crystal & symmetry & system & theory & remark & result \\
\hline
Fe₂U₃Si₇ & P2/m & Zr-on-U substitution (next to 2 Fe and 12 Si), on 1 of 6 sublattice sites & GGA-PBEsol & - & DOS within ~0.4 eV of EF 1.248 states/eV per atom; degree of spin polarisation around EF 40.85 %; total spin magnetic moment of the cell 5.45 μ_B; largest local magnetic moment (spin contribution) 1.299 μ_B \\
NbIr & Pmma & - & optB88-vdW & - & DOS within ~0.4 eV of EF 0.861 states/eV per atom \\
SrCaRu2Ge2 & P4mm & neutral Ca vacancy, 24-atom cell & N12 & - & DOS within ~0.4 eV of EF 0.586 states/eV per atom \\
Al₄Ag₂Ni & I4mm & - & HSE & - & DOS within ~0.4 eV of EF 0.319 states/eV per atom \\
Hf2TiNbSi8 & C222 & - & AM05 & - & DOS within ~0.4 eV of EF 0.271 states/eV per atom \\
TaB2 & P-3m1 & Ni substituting for Ta, 1 in 18 & GGA-PBEsol & - & DOS within ~0.4 eV of EF 0.271 states/eV per atom \\
GaNb₆Ti & Amm2 & Mo-on-Ti substitution, on 1 of 4 sublattice sites & HSE & - & DOS within ~0.4 eV of EF 0.812 states/eV per atom \\
MnNi3Zn2 & P4/mmm & - & BEEF-vdW & - & DOS within ~0.4 eV of EF 0.533 states/eV per atom; degree of spin polarisation around EF -13.08 %; largest local magnetic moment (spin contribution) 3.460 μ_B \\
VTiCa₂O₆ & C2/m & - & GGA-PBEsol & doubtful: the cell isn't fully relaxed & DOS within ~0.4 eV of EF 0.319 states/eV per atom; degree of spin polarisation around EF 54.79 %; largest local magnetic moment (spin contribution) 0.612 μ_B \\
RuAl6 & Cmcm & - & HSE & - & DOS within ~0.4 eV of EF 0.221 states/eV per atom \\
Pd₂PtCo₃ & P3m1 & - & GGA-PBEsol & - & DOS within ~0.4 eV of EF 1.093 states/eV per atom; degree of spin polarisation around EF -58.81 %; Hill-averaged shear modulus GH 104.0 GPa; E_VRH 271.0 GPa; stiffness matrix element C11 402.6 GPa; stiffness matrix element C12 156.6 GPa \\
AlNiPtLa & R3m & - & HSE12s & - & DOS within ~0.4 eV of EF 0.483 states/eV per atom \\
Hf6InN & R-3 & neutral N vacancy, 32-atom cell & OFR2 & - & DOS within ~0.4 eV of EF 0.837 states/eV per atom \\
AlCuNiMo & P4mm & - & DFT-LDA & - & DOS within ~0.4 eV of EF 0.547 states/eV per atom \\
Nb₂TaHf₃C₆ & C2/m & - & rev-vdW-DF2 & - & DOS within ~0.4 eV of EF 0.298 states/eV per atom \\
BiSr₄P₂ & I4̄2d & Sn-on-Bi substitution, 25% Sn substitution & SCAN & - & DOS within ~0.4 eV of EF 0.645 states/eV per atom \\
Co₂RhIr₅Zr₈ & Cm & - & r²SCAN & - & DOS within ~0.4 eV of EF 0.626 states/eV per atom; Zr₄Rh₃Co–Zr₄Ir₃Co mixing energy (Pm endmembers as reference) -7.480 meV atom⁻¹ \\
Al₇AgCa₂ & P4mm & Mg-on-Ag substitution, on 1 of 4 sublattice sites & HSE & - & DOS within ~0.4 eV of EF 0.204 states/eV per atom \\
Ni₄PdPt₂ & R3m & Al-on-Ni substitution (next to 9 Ni and 3 Pd), 25% Al substitution & r²SCAN & - & DOS within ~0.4 eV of EF 0.741 states/eV per atom; degree of spin polarisation around EF -38.16 %; total spin magnetic moment of the cell 2.777 μ_B; largest local magnetic moment (spin contribution) 1.028 μ_B \\
Bi₂Sn₂Au₃ & C2/m & As-on-Bi substitution, 12.5% As substitution & DFT-LDA & - & DOS within ~0.4 eV of EF 0.404 states/eV per atom \\
Mo₃TaSe₇Cl & Cm & large pair separation & HSE06+D3(BJ) & - & DOS within ~0.4 eV of EF 0.221 states/eV per atom \\
W₃V₃N₄ & P4mm & - & r²SCAN & - & DOS within ~0.4 eV of EF 0.470 states/eV per atom \\
Ti₂Ta₃C₅ & R3̄m & neutral Ta on the Ti site, simulation box of 40 atoms & GGA-PBEsol & - & DOS within ~0.4 eV of EF 0.295 states/eV per atom \\
NiRuSc₂ & Fm3̄m & Zr-on-Sc substitution, on 1 of 16 sublattice sites & HSE & - & DOS within ~0.4 eV of EF 0.363 states/eV per atom \\